{"formula": "bare rutile TiO2(110)", "case": "ordered monolayer of the thiol C4H10S (R-SH → RS* + H*, R = butyl, H* on a surface anion), areal density 3.49 nm⁻², 2-molecule supercell", "xc": "rev-vdW-DF2", "remark": "this kind of calculation missed its lab check; sensitive to the slab's thickness; such changes were mostly too negative; protons moved, so the layer isn't quite the equation's product", "vacuum level shift ΔE_vac on coating, excluding band bending [eV]": -1.27}
{"formula": "reaction Ru(CH2CHCHCH2)(CO)3(g) + 9/16 chd(g) → Ru(s) + 15/16 C6H6(g) + 13/16 CH2CHCHCH2(g) + 3/2 CO2(g)", "case": "chd: 1,3-cyclohexadiene", "xc": "optB88-vdW//rev-vdW-DF2", "remark": "this method missed its lab check, putting depositions too far uphill", "reaction energy from total electronic energies [eV]": -1.06, "reaction Gibbs energy at 200 °C with all gaseous species at partial pressures of 1 bar [eV]": -2.02, "reaction Gibbs energy at 300 °C with all gaseous species at partial pressures of 1 bar [eV]": -2.21, "reaction Gibbs energy at 400 °C with all gaseous species at partial pressures of 1 bar [eV]": -2.40}
{"formula": "pair of neutral Cr and Tl atoms in vacuum", "case": "lowest electronic state found, unrestricted calculation", "xc": "scalar-relativistic r2SCAN", "⟨S²⟩(R = 0.7 Å)": 0.76, "⟨S²⟩(R = 0.8 Å)": 0.76, "⟨S²⟩(R = 0.9 Å)": 0.76, "⟨S²⟩(R = 1 Å)": 0.76, "⟨S²⟩(R = 1.1 Å)": 3.76, "⟨S²⟩(R = 1.2 Å)": 8.76}
{"formula": "polar Pca2₁ Hf0.5Zr0.5O2 containing Y on 6.25% of cation sites together with compensating O-site vacancies on 1.56% of O sites", "case": "(001) layer under equibiaxial strain of +2%, one Hf15Zr15Y2O63 special quasi-random cell, domain-wall-free switching with interchange of spacer and polar sublayers", "xc": "PBEsol", "remark": "not checked against measurements", "E_reversed − E_initial (dopants fixed in place) [meV per formula unit]": 9.3, "Ps along c (ΔP/2) [μC/cm²]": 41.9}
{"formula": "OH-terminated amorphous Al2O3 (7.2 OH nm⁻²)", "case": "reaction HexSH → C6H13S* + H* (by S-H scission; HexSH = hexanethiol), simulation cell cross-section 1.11 nm²", "xc": "r2SCAN+rVV10", "remark": "this method missed its lab check on barriers; one patch of a glass that a learned potential made; the slab has a lower form", "transition-state energy relative to the separated reactants [eV]": -0.39}
{"formula": "Si adatom on Ni-terminated δ-Ni2Si(100)", "case": "ideal surface with the energetically preferred termination", "xc": "PBEsol + transition-state theory with r2SCAN vibrations", "remark": "the same calculation in r2SCAN missed its lab check on pure metals' adatoms", "lg D_defect (D in cm²/s, 300 °C, ⊥ [010])": -8.6, "lg(δD) for surface mass transport, δD in cm³/s, T = 100 °C, across [010], stoichiometric crystal": -27.6, "lg(δD) for surface mass transport, δD in cm³/s, T = 300 °C, across [010], stoichiometric crystal": -21.3, "lg(δD) for surface mass transport, δD in cm³/s, T = 400 °C, across [010], stoichiometric crystal": -19.5}
{"formula": "freestanding (111)-oriented monoclinic Hf0.5Zr0.5O2 (P21/c) thin film with a thickness of 5 cation layers", "case": "layer-by-layer Hf/Zr alternation, 4 O-to-NH substitution(s) per surface in a 49 Å² cell", "xc": "r2SCAN+rVV10", "remark": "not checked against measurements; sensitive to the arrangement of H", "layer-averaged bond length for cation layer 1 (layer 1 at the face with the higher vacuum level) [Å]": 2.142, "layer-averaged bond length for cation layer 2 (layer 1 at the face with the higher vacuum level) [Å]": 2.136, "layer-averaged bond length for cation layer 3 (layer 1 at the face with the higher vacuum level) [Å]": 2.133, "layer-averaged bond length for cation layer 4 (layer 1 at the face with the higher vacuum level) [Å]": 2.135, "layer-averaged bond length for cation layer 5 (layer 1 at the face with the higher vacuum level) [Å]": 2.144}
{"formula": "HfN", "sg": "Fm-3m", "case": "Pt migration by the vacancy mechanism, on Hf's site, paired with a vacancy of Hf", "xc": "RPBE on r2SCAN geometries", "remark": "not checked against measurements; activation energies built on it missed their lab check", "migration energy for three-dimensional diffusion [eV]": 3.32, "E_saddle,max (solute hops) − E_min (solute–vacancy pair) [eV]": 3.32}
{"formula": "amorphous In-Ga-Zn-O (In:Ga:Zn = 2:3:1)", "case": "O atom (bonded to 3 In and 1 Ga; 2.49 Å from the defect) at interstitial H (charge -1; as H on metal; nearest metals In at 1.8 Å, In at 2.1 Å, Ga at 2.9 Å, In at 3.0 Å and Ga at 3.4 Å)", "xc": "r²SCAN", "remark": "not checked against measurements; a learned potential made the glass; usually not the lowest form at this charge; without the cell's charged background, about 0.2 eV higher per unit of positive charge; with the core hole its sign may differ", "initial-state chemical shift of the O 1s binding energy from its mean in the defect-free film [eV]": 0.31, "initial-state oxygen 1s core-electron binding energy minus that of the same atom without the defect [eV]": -0.18}
{"formula": "HCOO/Ir(111)", "case": "cell cross-section 1.03 nm^2", "xc": "RPBE//rev-vdW-DF2", "remark": "a forced packing, past saturation", "adlayer energy of formation normalized per adsorbate, 10.7 adsorbates per nm², reference gases H2O, CH4 and H2 [eV]": 3.13, "adlayer energy of formation normalized per adsorbate, 11.6 adsorbates per nm², reference gases H2O, CH4 and H2 [eV]": 3.48}
{"formula": "otherwise H-terminated 4H-SiC(11-20)", "case": "reaction BH2* → BH* + H* (decomposition of an adsorbed fragment; the group's H moves to a surface C atom that is bonded to its site) at two bonded surface atoms (Si-BH2 and bare C), periodic surface cell, 1.07 nm²", "xc": "r2SCAN+rVV10", "remark": "other bonds change too; the initial surface has a lower form; the surface rearranged as it relaxed", "ΔZPE of reaction [eV]": 0.02}
{"formula": "amorphous In-Ga-Zn-O (In:Ga:Zn = 2:1:2)", "case": "O atom (bonded to 3 In and 1 Zn; 2.73 Å from the defect) at interstitial H (charge -1; as H on metal; nearest metals In at 1.9 Å, In at 2.0 Å, Zn at 3.1 Å, Zn at 3.2 Å and In at 3.3 Å)", "xc": "LAK on r2SCAN geometries", "remark": "such values missed their lab check; a learned potential made the glass; the structure isn't a minimum in HSE06; usually not the lowest form at this charge", "¹⁷O quadrupolar coupling constant C_Q [MHz]": 3.20}
{"formula": "reaction CF3OCF=CF2(g) + e⁻ → CF3OCCF2⁺(g) + F⁻(g) + e⁻", "case": "parent molecule: perfluoro(methyl vinyl ether)", "xc": "CCSD(T)//ωB97X-D3(BJ)", "remark": "not checked against measurements", "thermodynamic energy threshold E_thr at 0 K [eV]": 10.86}
{"formula": "the gas-phase dissociation SbO2(OH) → SbO2 + OH", "xc": "r2SCAN-D4//ωB97X-D3(BJ)", "remark": "not checked against measurements", "BDE at 0 K [eV]": 2.72}
{"formula": "dissociation step H2* → 2H* on the Si-terminated t-WSi2(112) surface", "xc": "harmonic transition-state theory on r2SCAN+rVV10//rev-vdW-DF2", "remark": "the same calculation in rev-vdW-DF2 missed its lab check on barriers", "log₁₀ of the forward rate constant kf (s⁻¹) at 200 °C": 3.8, "log₁₀ of the forward rate constant kf (s⁻¹) at 300 °C": 4.8, "log₁₀ of the forward rate constant kf (s⁻¹) at 400 °C": 5.4, "log10 of the reverse rate constant in s⁻¹ at 300 °C, per site at unit coverages": -3.0, "log10 of the reactive sticking probability at 300 °C": -6.5}
{"formula": "gaseous Ir(O2CH)3", "case": "name: tris(formato)iridium", "xc": "B2GP-PLYP-D3(BJ)//ωB97X-D3(BJ)", "remark": "not checked against measurements", "VIE [eV]": 8.83, "adiabatic ionization potential [eV]": 8.71, "adiabatic electron affinity (AEA) [eV]": 1.87, "VDE (anion) [eV]": 3.50}
{"formula": "amorphous In-Ga-Zn-O (In:Ga:Zn = 1:1:2)", "case": "In atom (neighbours O at 2.03, 2.05, 2.05 and 2.09 Å; nearest metal In at 3.27 Å; 2.46 Å from the defect) at an O vacancy (charge +2; the missing O was bonded to 2 In and 1 Ga; nearest metals In at 2.2 Å, Ga at 2.5 Å, In at 2.5 Å, Zn at 3.4 Å and In at 3.9 Å)", "xc": "HSE06 on r2SCAN geometries", "remark": "such values missed their lab check, which had only other elements; a learned potential made the glass; includes a lasting rearrangement of the glass", "QCC C_Q for In-115 [MHz]": 277, "EFG asymmetry parameter η": 0.52}
{"formula": "amorphous In-Ga-Zn oxide (In:Ga:Zn = 2:1:1)", "case": "In atom (neighbours O at 2.13, 2.16, 2.22, 2.24, 2.25, 2.28 and 2.45 Å; nearest metal Ga at 3.00 Å; 3.58 Å from the defect) at an O vacancy holding one H (charge 0; as H on metal; the missing O was bonded to 3 In and 1 Ga; nearest metals In at 1.8 Å, In at 2.4 Å, Ga at 2.5 Å, In at 3.5 Å and In at 3.6 Å)", "xc": "LAK on r2SCAN geometries", "remark": "not checked against measurements; a learned potential made the glass; the isotropic part lacks core polarization; this form is never the stable one in HSE06", "A_iso(¹¹⁵In) [MHz]": 68.2, "principal hyperfine parameter Aii of ¹¹⁵In (smallest in magnitude) [MHz]": 64.5, "A_mid(¹¹⁵In) (hyperfine principal value of intermediate magnitude) [MHz]": 65.1, "principal ¹¹⁵In hyperfine coupling constant of greatest magnitude [MHz]": 75.1}
{"formula": "CO/C54-TiSi2(001), clean surface", "case": "not dissociated, surface concentration 0.64E14 cm-2", "xc": "rev-vdW-DF2", "remark": "not checked against measurements; the thin slab distorts; the surface is metastable, as it has a lower form", "binding energy to the surface (negative if bound) [eV]": -1.91}
{"formula": "Ru2Al3", "sg": "I4/mmm", "case": "Cl trapped at a vacancy of Al, the lowest of the inequivalent Al sites, Cl next to 4 Ru and 5 Al", "xc": "r²SCAN", "shortest Cl-Ru interatomic distance [Å]": 2.33, "shortest Cl-Al interatomic distance [Å]": 2.70, "Cl–vacancy distance (vacancy on the nearest ideal Al site) [Å]": 0.25}
{"formula": "hydrogenated a-SiCN containing 21 atom % H (Si46N32C26H28 supercell)", "case": "one H2 molecule, at the minimum-energy site of one simulation cell, centre 2.16 Å from the closest atom of the guest-free glass, closest contact H···H = 2.15 Å", "xc": "rev-vdW-DF2 on r2SCAN+rVV10 geometries", "remark": "not checked against measurements; the glass is a bond-switching model; for the intact gas, which may also react with the glass", "solution energy E_sol (gas-phase reference, negative = bound) [eV]": -0.19}
{"formula": "gas-phase ion-pair formation e⁻ + Sb(vinyl)2 → Sb(vinyl)⁺ + C2H3⁻ + e⁻", "xc": "PBE0-D3(BJ)//ωB97X-D3(BJ)", "remark": "not checked against measurements", "thermodynamic energy threshold E_thr at 0 K [eV]": 10.03}
{"formula": "gas-phase reaction TeCl(NH2) → TeCl + NH2", "xc": "CCSD(T)//PBE0-D3(BJ)", "remark": "not checked against measurements; spin-orbit coupling is treated only roughly", "bond dissociation enthalpy at 298 K [kJ/mol]": 231.5}
{"formula": "the gas-phase reaction Se(NiPr2)2 → Se(NiPr2) + NiPr2", "xc": "ωB97M(2)//PBE0-D3(BJ)", "remark": "not checked against measurements", "bond dissociation enthalpy at 298 K [kJ/mol]": 162.1}
{"formula": "ZrAl3", "sg": "I4/mmm", "case": "(103)-oriented surface, outer planes as cut: Zr/Al/Zr/Al at depths of 0.0/0.5/0.9/1.3 Å, axes: 4.0 × 4.0 × 17.3 Å", "xc": "r2SCAN+rVV10//rev-vdW-DF2", "remark": "not checked against measurements", "specific surface energy (at mid-range chemical potentials) [J/m²]": 2.6}
{"formula": "Ce-doped InGaZnO4 (R3m, 25% of Ga sites substituted, 3.1×10²¹ cm⁻³)", "case": "host crystal with unmixed Ga and Zn layers at its undoped r2SCAN lattice constants, regularly spaced neutral dopants, without spin-orbit effects", "xc": "LAK on r2SCAN geometries", "remark": "not checked against measurements; dopant states pin the Fermi level, so the carrier count is an estimate", "doping-induced shift of the lowest sublevel of the split conduction band edge (majority spin) [eV]": -0.031, "spectral weight (lowest level of the split CB edge, majority spin) [%]": 59, "change in energy on doping of the second-lowest component of the split majority-spin conduction band edge [eV]": 1.077, "spectral weight of the second-lowest level into which the conduction band edge splits (majority spin) [%]": 26}
{"formula": "the product complex of the gas-phase ligand exchange NiCl2 + AlH3 → NiHCl + AlH2Cl", "case": "triplet", "xc": "ωB97X-D3(BJ)", "Al–Cl distance (bond formed in the reaction) [Å]": 2.19, "bond order (Mayer) of the Al–Cl bond formed on going from reactants to products": 0.88}
{"formula": "OH-terminated amorphous Ta2O5 (4.7 OH nm⁻²)", "case": "reaction C3H9Si* + H2O → C3H10OSi + H* at a full inhibitor layer of (dimethylamino)trimethylsilane (bound by SiMe3(NMe2) + H* → SiC3H9* + C2H7N; 3.9 per nm²), simulation cell cross-section 1.27 nm²", "xc": "HSE06-D3(BJ)//r2SCAN+rVV10", "remark": "r2SCAN+rVV10 missed its lab check on layers' densities and losses; one patch of a glass that a learned potential made; the slab has a lower form", "reaction energy from the separated reactants to the adsorbed products [eV]": -0.26, "ΔE_rxn (separated reactants → separated products) [eV]": 0.77, "product desorption energy [eV]": 1.03}
{"formula": "adsorbate-free Mo (110) facet", "case": "C atom (in C5H15N2Si; bonded to 3 H and Si) of reacted SiMe2(NMe2)2 (split into C5H15N2Si (on Mo) and CH3 (on Mo)), θ = 0.89 nm⁻²", "xc": "r2SCAN ΔSCF on r2SCAN+rVV10 geometries", "remark": "its lab check passed, but had no case like this; other products may be lower", "EB(C 1s) (EF = 0, calibrated to one experimental line) [eV]": 284.00}
{"formula": "wurtzite MgO with 6 Be for Mg in 16 formula units", "case": "single SQS, relaxed to zero stress", "xc": "HSE06 on r2SCAN+rVV10 geometries", "remark": "not checked against measurements; the rock-salt cell is probably only metastable; the rock-salt cell is far from its ideal form; the wurtzite cell's phonons weren't tested", "energy relative to the rock-salt phase [meV per formula unit]": -89.1}
{"formula": "amorphous In-Ga-Zn-O (In:Ga:Zn = 4:2:3)", "case": "O atom (bonded to 2 In and 1 Zn at 1.87 to 2.12 Å), undefected host, quenched structure no. 6", "xc": "LAK on r2SCAN geometries", "remark": "such values missed their lab check; a learned potential made the glass", "¹⁷O quadrupolar coupling constant C_Q [MHz]": 4.26}
{"formula": "β-Si3N4 (0001) facet functionalized with OH at 6.0/nm² and NH at 6.0/nm²", "case": "Cl atom (in Cl3Hf; bonded to Hf; one of 3 alike) of the adsorbed product of the step O-H* + HfCl4 → O-HfCl3* + HCl, θ = 0.67 nm⁻²", "xc": "r2SCAN+rVV10", "remark": "the surface is metastable, as it has a lower form; the product may have lower forms", "Cl–Hf bond length [Å]": 2.32, "height h above the top non-H atom of the adsorbate-free slab [Å]": 2.7}